First-principles data

Within GGA-PBEsol, BaSrH3NO6 (space group P-6) (remark: doubtful: the cell and its end members may not have kept one structure) is found to have an enthalpy of mixing ΔH_mix from the P-62m end members Sr2H3NO6 and Ba2H3NO6 of 2.473 meV per atom.